bare amorphous Al2O3, Al atom (bonded to 3 Cl, and to 2 O of the surface) of intact adsorbed AlCl3, coverage 0.90 per nm² by HSE06 ΔSCF on r2SCAN+rVV10 geometries (remark: not checked against measurements; one small patch, and a learned potential made the glass; partly dissociated, with a bond stretched by over 18%; a bond of the surface opens) -> ΔE_B(Al 2p3/2) relative to Al bound to 3 Cl in AlCl3(g) -1.49 eV
GaAs, vacancy-silicon pair (VAs–SiGa), charge +1, spin 1/2, about Cs symmetry, nucleus: Ga with 4 As at 2.44 to 2.49 Å, 4.04 Å from the atom with the most spin by r2SCAN on HSE06 geometries (remark: this charge is never the stable one; the isotropic part lacks core polarization; in a test radical the isotropic part was over 25% off the all-electron value) -> ⁶⁹Ga isotropic hyperfine coupling 65.7 MHz, dipolar hyperfine coupling T(⁶⁹Ga) (A∥ = A_iso + 2T) 8.05 MHz
clean silver (111) surface, ordered monolayer of C6H6O (R-OH → RO* + ½ H2, R = phenyl), areal density 3.97 nm⁻², 2-molecule supercell by rev-vdW-DF2 -> number of adsorbate–surface bonds averaged over the molecules 3 per molecule, mean bonding distance between oxygen in the molecule and silver in the surface 2.33 Å, C(molecule)–Ag(surface) bond length 2.68 Å
(11-20) face of AlN, otherwise bare, reaction NH3(g) + C2H5* → NH2* + C2H6(g) (exchange with a surface group; the molecule's H atom bonds to the surface group's C atom, and the rest of the molecule stays on the surface) at a surface Al atom, with H bonded to a neighboring N, cell area 1.07 nm² by r2SCAN+rVV10 (remark: charges from the smooth valence density) -> Bader charge Q_B (reacting Al, TS) 2.39 e, Bader charge Q_B (reacting C, TS) -0.43 e, Bader charge Q_B (reacting N, TS) -1.46 e, Bader charge Q_B (reacting H, TS) 0.36 e
single F-for-S substitution in a freestanding 2H-MoS2 monolayer strained in plane to ε_xx = ε_yy = +4% by HSE06 (remark: such values missed their lab check) -> transition level ε(+/0) measured from the VBM 0.47 eV, transition level ε(+/0) measured down from the CBM 0.82 eV, Fermi-level position of the +1/0 charge-state transition, with the vacuum level as zero -5.68 eV
zircon-type ZrSiO4, beryllium atom occupying a silicon lattice site (BeSi) by DD-RSH-CAM -> minimum Be–O interatomic distance in charge state -1 1.61 Å, distance of the Be atom from the lattice site, charge -1 0.18 Å, minimum Be–O interatomic distance in charge state -2 1.65 Å, distance of the Be atom from the lattice site, charge -2 0.00 Å
m-HfO2, niobium-calcium pair (NbHf–CaHf), ground-state structure at each charge state q by DD-r2SCAN (remark: the supercell may bias an open shell's anisotropy; not checked against measurements) -> minimum principal component of the elastic dipole tensor, charge state -2, Fermi level at the valence band maximum (positive for expansion) 5.4 eV, middle principal elastic dipole moment at charge -2, Fermi level at VBM (sign convention: positive expands the crystal) 7.5 eV, largest principal value of the elastic dipole tensor in charge state -2 with the Fermi level at the VBM (positive for lattice expansion) 16.6 eV
bare InAs(110), surface As atom (bonded to 3 In, and to In of the adsorbate; 0.3 Å below the adsorbate-free surface's top heavy atom) beside the adsorbed product of the step InMe3 → InMe2* + Me*, coverage 0.64 per nm² by HSE06 ΔSCF on r2SCAN+rVV10 geometries (remark: its lab check passed, but had no case like this; its calibration, in a metal, may not carry over; the product may have lower forms) -> E_B(As 3d5/2) (adsorbate-free surface E_vac = 0, calibrated to one experimental line) 45.53 eV
interstitial O near the interfaces of SiO2 on 4H-SiC(0001) and (000-1), a-SiO2 on 4H-SiC(000-1), C face, interface 2, 0.6 Å into the SiO2, neighbours 2 Si at q = 0, 2 Si at q = -2 by HISS (remark: one site in one model; includes a wider rearrangement of the stack; its rebonding leaves an atom further out short of a bond; the defect moves or rebonds away from this site; not converged with the cell's size; the same calculation in HSE06 missed its lab check) -> Hubbard U of the defect level, U_eff, with q = -1 as the middle charge state -0.41 eV
the aqueous cleavage of the Si-O bond of Si(CH2CH2CF3)(CH3)2-OSiH3 (a cluster model of a silylated oxide or low-k film) by acid hydrolysis with H3O⁺, 3 further explicit waters, etchant at 1 mol/L, associative path by ωB97M-V/SMD//B3LYP-D4 (remark: this method missed its lab check; the change with temperature is unreliable; probably too high, as the hydronium must stay beside the bond) -> largest free energy barrier at 80 °C measured from the reactants or any preceding minimum 108.4 kJ mol⁻¹, log10 of the Eyring rate constant per bond (s⁻¹) at 80 °C and 1 M etchant -3.2, largest free energy barrier at 160 °C measured from the reactants or any preceding minimum 124.0 kJ mol⁻¹, log10 of the Eyring rate constant per bond (s⁻¹) at 160 °C and 1 M etchant -2.0
Ar impurity at the fcc-Cu Σ13(320)[001] STGB, solute swapped for a Cu atom 0.7 Å from the plane of the boundary, one per 0.69 nm² of boundary area by r²SCAN (remark: this method missed its lab check) -> energy change on moving the solute from a substitutional site in bulk Cu to the segregation site -1.06 eV
H–Si(100)(2×1) with one Si–H bond per dimer atom, C atom (in C5H13O2Si; bonded to 3 H and O; one of 2 alike) of the adsorbed product of the step Si-H* + Si(nPr)(OMe)3 → Si-Si(nPr)(OMe)2* + MeOH, surface coverage 0.85 nm⁻² by PBEsol ΔSCF on r2SCAN+rVV10 geometries (remark: not checked against measurements; the product may have lower forms) -> core-level C 1s binding-energy shift (relative to C bonded to 3 H and O in gaseous Si(nPr)(OMe)3, a mean over 3 such atoms) -1.31 eV